First-principles data

formula & symmetry & functional & mixing energy relative to CdHg6SeTe6 and CdHg6SeS6 in the Imm2 structure [meV atom⁻¹] \\
\hline
CdHg6SeTe2S4 & Cm, no. 8 & HSE06 & 16.02 \\